Computed values

Formula, Space group, Method, Shear modulus of elasticity [GPa], Young's modulus [GPa]
orthorhombic AsLaRh2, "Pnma, no. 62", r²SCAN+rVV10, 41, 112
triclinic AgNbO4, "P-1, no. 2", r2SCAN, 47, 123
orthorhombic CFe2SiU, "Cmcm, no. 63", r2SCAN, 70, 181
Ba4Cu3Te3, P-3m1, r2SCAN, 16, 43
trigonal CuPtTe, "P-3m1, no. 164", r²SCAN+D4, 37, 95
orthorhombic K2ZnH4 (potassium tetrahydridozincate), "Pnma, no. 62", r2SCAN, 13, 32
Na2Ti4O9, P21/m, r²SCAN+rVV10, 35, 93
trigonal Bi2NiO6, "P321, no. 150", r²SCAN+U, 68, 178
LiPrCo26Ni14Al4B12, R3m, r2SCAN, 99, 256
L12 PdCu3, Pm-3m, r2SCAN, 53, 145
Ga3Sn4Sb3O20, Cmm2, LDA, 100, 259
tetragonal La2Sb, "I4/mmm, no. 139", r²SCAN+rVV10, 30, 77
monoclinic Cu2Li2SeSiTe3, "Cm, no. 8", r2SCAN, 24, 61
trigonal Nb6O11Si2, "P-3m1, no. 164", r2SCAN, 120, 305
Na3Ni2SbO6, C2/m, r²SCAN+U, 75, 187
rhombohedral Cs2In5Pt3, "R-3m, no. 166", r²SCAN+rVV10, 25, 61